{"compound": "alpha-tantalum hemicarbide", "space_group": "P-3m1", "system": "Cl_C defect, 25% Cl", "method": "WC", "DOS within ~0.4 eV of EF [states/eV per atom]": 0.472}